DFT results

| Compound | Case | Method | Remark | log10 of the uptake rate ratio of Ru(0001) to SiOCH at 150 °C |
|---|---|---|---|---|
| bare Ru(0001) versus methylated amorphous SiO2 (SiOCH model) with 2.8 Si-CH3 per nm² and 1.4 OH per nm² | initial uptake of tricarbonyl(trimethylenemethane)ruthenium after the inhibitor 2,2,6,6-tetramethyl-3,5-heptanedione (enol) (100 Pa; a layer with a one-molecule gap in each cell wherever it stays), partial pressure of the precursor: 10 Pa | transition-state theory on optB88-vdW//r²SCAN+rVV10 (no better than guessing on published processes) | r2SCAN+rVV10 missed its lab check on sticking probabilities; first steps on ideal surfaces, not a film's selectivity; one patch of a glass that a learned potential made; the slab may have a lower form; this approach missed its lab check on selectivity; uptake on Ru(0001) is rough; uptake on SiOCH may be too low | 8.2 |